Computed values

1. Cu3NiTe2Se2 [Cmm2]: AM05 volume per atom 21.0 Å³/atom
2. SrMg2PtGa [I4mm]: DFT-PBEsol volume per atom 22.5 Å³/atom